| formula | symmetry | functional | bulk elastic modulus [GPa] |
|---|---|---|---|
| Ga3LiTe5 | P2_13 | r²SCAN+rVV10 | 32 |